[PET-OMat-S (machine-learned potential)] S3SeTe2Zn6 (C2): polycrystalline transverse sound velocity = 2.374 km/s, θD from elastic constants = 274.5 K
[PBEsol] Ag2GaInSe3Te (P1): polycrystalline transverse sound velocity = 1.658 km/s, θD from elastic constants = 185.1 K
[PBEsol] ZnSc2SeS3 (Cm): polycrystalline transverse sound velocity = 1.655 km/s, θD from elastic constants = 190.1 K
[PBE0-1/3] As2Cs3Ga3H3Sb (R3): polycrystalline transverse sound velocity = 2.100 km/s, θD from elastic constants = 234.9 K
[MACE-MPA-0 (machine-learned potential)] O8TiV2Zr (P1): polycrystalline transverse sound velocity = 3.696 km/s, θD from elastic constants = 552.3 K
[PBEsol] BeCd3SeTe3 (Cm): polycrystalline transverse sound velocity = 1.709 km/s, θD from elastic constants = 185.3 K
[PBEsol] calcium hafnate (CaHfO3) (R-3): polycrystalline transverse sound velocity = 3.081 km/s, θD from elastic constants = 433.0 K
[PBEsol] LuMn2O6 (P-31m): polycrystalline transverse sound velocity = 3.454 km/s, θD from elastic constants = 522.3 K
[PBEsol] Ge7PbY4 (Cm): polycrystalline transverse sound velocity = 2.469 km/s, θD from elastic constants = 293.7 K
[PBEsol] CoCuGe4Mn2Y2 (C222): polycrystalline transverse sound velocity = 2.813 km/s, θD from elastic constants = 368.1 K
[BEEF-vdW] Cd2Zn2S3Se (Cmm2): polycrystalline transverse sound velocity = 2.161 km/s, θD from elastic constants = 249.1 K
[PBEsol] AlAs4Ga5P2 (R3): polycrystalline transverse sound velocity = 3.085 km/s, θD from elastic constants = 365.1 K
[MACE-MPA-0 (machine-learned potential)] BiBr3Cl3HgRb (P1): polycrystalline transverse sound velocity = 0.937 km/s, θD from elastic constants = 91.20 K
[PBEsol] CaMg3Te4 (P-43m): polycrystalline transverse sound velocity = 1.409 km/s, θD from elastic constants = 144.2 K
[PBEsol] AlAsBi2Ga3P (Pmm2): polycrystalline transverse sound velocity = 2.197 km/s, θD from elastic constants = 245.3 K
[SevenNet-0+D3(BJ) (machine-learned potential)] Ga2TaNbO8 (Cm): polycrystalline transverse sound velocity = 3.122 km/s, θD from elastic constants = 447.3 K
[PBEsol] Mg2Zn2STe3 (Pmm2): polycrystalline transverse sound velocity = 1.993 km/s, θD from elastic constants = 219.5 K
[PBEsol] Zn2Hg2Se2STe (Pm): polycrystalline transverse sound velocity = 1.666 km/s, θD from elastic constants = 188.5 K
[PET-OMat-S (machine-learned potential)] AlSn3Cu2 (Fmm2): polycrystalline transverse sound velocity = 1.626 km/s, θD from elastic constants = 201.6 K
[B3LYP] AgAuC6CuNa3 (Cm): polycrystalline transverse sound velocity = 2.304 km/s, θD from elastic constants = 286.0 K
[PBEsol] Al6PAs4Sb (Pmm2): polycrystalline transverse sound velocity = 3.231 km/s, θD from elastic constants = 374.0 K
[PET-OMAD-S (machine-learned potential)] AlPd2Sn3 (Pn-3m): polycrystalline transverse sound velocity = 1.723 km/s, θD from elastic constants = 210.4 K
[PBEsol] Al3AsIn2P4 (Imm2): polycrystalline transverse sound velocity = 3.217 km/s, θD from elastic constants = 377.0 K
[PET-MAD-S 1.6 (machine-learned potential)] BaIPtSr (P2_1/m): polycrystalline transverse sound velocity = 1.536 km/s, θD from elastic constants = 156.2 K
[EAM (force field)] CoFe3Ni (Cmcm) (remark: doubtful: it relaxed to a cell whose proportions differ from the given one's by over 8%): polycrystalline transverse sound velocity = 2.696 km/s, θD from elastic constants = 399.1 K
[PBEsol] As4CaH4Mg3 (P2): polycrystalline transverse sound velocity = 2.118 km/s, θD from elastic constants = 266.5 K
[PBEsol] Cs4PbSb4Sn3 (P3m1): polycrystalline transverse sound velocity = 1.467 km/s, θD from elastic constants = 141.9 K
[PBEsol] Hf2O8SiSn (Immm): polycrystalline transverse sound velocity = 3.602 km/s, θD from elastic constants = 536.5 K
[PBEsol] Ta5NbAs2P4 (P1): polycrystalline transverse sound velocity = 3.261 km/s, θD from elastic constants = 428.4 K
[MACE-MPA-0 (machine-learned potential)] Cu10InSn (C2/m): polycrystalline transverse sound velocity = 1.959 km/s, θD from elastic constants = 275.4 K
[PBEsol] CrSn2 (P6222) (remark: not the ground state): polycrystalline transverse sound velocity = 1.998 km/s, θD from elastic constants = 245.4 K
[PBEsol] Sr2FeO2F2 (I4/mmm): polycrystalline transverse sound velocity = 3.214 km/s, θD from elastic constants = 440.4 K